1. NaMoSe2 (P-1, no. 2), treated as non-magnetic: HSE06+D3 calculated min. direct gap 1.32 eV, crystallographic density D_x 6.24 g/cm3
2. CaIrSn2 (Cmcm, no. 63): rev-vdW-DF2 volume per atom 24.6 A^3/atom